{"formula": "Mg2BiAsO6", "sg": "Cmcm, no. 63", "case": "sulfur substitutional on oxygen (4-fold site), 1 in 24", "xc": "r²SCAN", "length of lattice vector a [Å]": 8.008, "b-axis lattice constant [Å]": 12.32, "cell parameter along the c axis [Å]": 5.493, "⟨d⟩ from the doped site to its 4 NNs [Å]": 2.483, "change in cell volume per atom [%]": 3.436}
{"formula": "TaSi2", "sg": "P3112, no. 151", "case": "gold substitutional on tantalum, 1 in 9", "xc": "r²SCAN", "length of lattice vector a [Å]": 4.759, "cell parameter along the c axis [Å]": 6.643, "⟨d⟩ from the doped site to its 10 NNs [Å]": 2.772, "change in cell volume per atom [%]": 0.686}
{"formula": "GeSiCSn", "sg": "Pm", "xc": "r²SCAN", "length of lattice vector a [Å]": 6.066, "b-axis lattice constant [Å]": 3.652, "cell parameter along the c axis [Å]": 6.541}
{"formula": "InAl3As2Sb2", "sg": "Cmm2, no. 35", "case": "silicon substitutional on arsenic, 12.5% Si", "xc": "r²SCAN", "length of lattice vector a [Å]": 8.477, "b-axis lattice constant [Å]": 8.546, "cell parameter along the c axis [Å]": 6.036, "⟨d⟩ from the doped site to its 4 NNs [Å]": 2.495, "change in cell volume per atom [%]": -0.025}
{"formula": "In4Ga3Sb7", "sg": "R3, no. 146", "case": "selenium substitutional on antimony (site 2 of 3), 1 in 14", "xc": "r²SCAN", "length of lattice vector a [Å]": 11.88, "cell parameter along the c axis [Å]": 11.10, "⟨d⟩ from the doped site to its 4 NNs [Å]": 2.723, "change in cell volume per atom [%]": 0.281}
{"formula": "RbKPtTe2", "sg": "Imm2, no. 44", "xc": "r²SCAN", "length of lattice vector a [Å]": 4.004, "b-axis lattice constant [Å]": 8.078, "cell parameter along the c axis [Å]": 10.55}
{"formula": "Sc2MoO6", "sg": "P42/mnm, no. 136", "xc": "r²SCAN", "length of lattice vector a [Å]": 4.753, "cell parameter along the c axis [Å]": 9.308}
{"formula": "Mn2Fe3", "sg": "C2/m", "xc": "GGA-PBEsol", "length of lattice vector a [Å]": 11.55, "b-axis lattice constant [Å]": 3.906, "cell parameter along the c axis [Å]": 2.395, "density ρ [g/cm3]": 8.601, "avg. NN distance rNN [Å]": 2.386, "∠(a, c) of the conventional cell [degrees]": 97.34}